Computed values

formula  space group  functional  result
HgBiSb  P2₁/m  r2SCAN+rVV10  second-order elastic constant C46 0.2 GPa
C₈H₅NO₃  P2₁/c  r2SCAN+rVV10  closest C–H contact distance 1.08 Å; closest C–O contact distance 1.22 Å; closest C–N contact distance 1.32 Å
CsCl-type RbI  Pm-3m  r2SCAN+rVV10  Bader volume averaged over Rb sites 29.6 Å³; Bader volume averaged over I sites 53.8 Å³
Rb₂PaW₃O₁₂  R-3m  r²SCAN  Bader volume averaged over Rb sites 30.6 Å³; Bader volume averaged over Pa sites 15.9 Å³; Bader volume averaged over W sites 8.8 Å³; Bader volume averaged over O sites 15.6 Å³
Sr₂MgZn₃Ga₄  P-4m2  r²SCAN  absorption cross section per particle volume (C_abs/V) for a small sphere immersed in water, 400 to 700 nm 18 μm²/μm³; absorption cross section per particle volume (C_abs/V) for a small sphere immersed in water, 700 to 1350 nm 6.1 μm²/μm³
Ca₂MgPt₇P₃  I-4m2  r²SCAN  plasma energy 2.37 eV; RMS Fermi velocity 3.67 ×10⁵ m/s; ρλ 35.3 ×10⁻¹⁶ Ω m²; smallest intraband plasma frequency 1.28 eV; max. plasma freq. 2.75 eV; product of bulk resistivity and mean free path (ρ0λ) along the optimal axis 26.5 ×10⁻¹⁶ Ω m²
PbNpIrO₆  P-31c  HSE06  calculated Eg^dir 1.49 eV
BaSc₂As₂  I4/mmm  r2SCAN+rVV10  principal EFG component Vzz at the Ba site -4.18 ×10²¹ V/m²; EFG asymmetry (Ba) 0.00; magnitude of e²qQ/h at the Ba site 23.9 MHz; highest-frequency Ba NQR line 11.9 MHz; principal EFG component Vzz at the Sc site 1.88 ×10²¹ V/m²; EFG asymmetry (Sc) 0.00
LiGaSnSe₄  I-4  r2SCAN+rVV10 shifted to the HSE06 gap  real part of the refractive index at 589 nm with the electric field perpendicular to c 2.72; real part of the refractive index for E ∥ c at 589 nm 2.78
La₄InSnN  Cmcm  r²SCAN  absorptive part of the interband relative permittivity at 0.5 eV 28; absorptive part of the interband relative permittivity at 0.75 eV 31; absorptive part of the interband relative permittivity at 1 eV 29; absorptive part of the interband relative permittivity at 1.25 eV 21; absorptive part of the interband relative permittivity at 1.5 eV 17; absorptive part of the interband relative permittivity at 2 eV 13
CsRb₂Ba₂Br₇  Imm2  r2SCAN+rVV10  closest Ba–Br contact distance 3.12 Å; closest Rb–Br contact distance 3.27 Å; closest Cs–Br contact distance 3.70 Å
ordered Hf₀.₅Zr₀.₅Ge  Pmc2₁  r²SCAN  ΔHf -0.78 eV/atom